HSE06 hybrid DFT gives Ta substituting for Hf complexed with Zr substituting for Hf in monoclinic hafnium oxide (charge -1, spin 1, about C1 symmetry, nucleus: Hf with 7 O at 2.06 to 2.24 Å, 4.04 Å from the atom with the most spin) (remark: hardly checked against measurements for such a metal; the isotropic part lacks core polarization) an isotropic ¹⁷⁷Hf hyperfine coupling a of 4.34 MHz and an axial ¹⁷⁷Hf hyperfine coupling b (A∥ = a + 2b) of 0.35 MHz.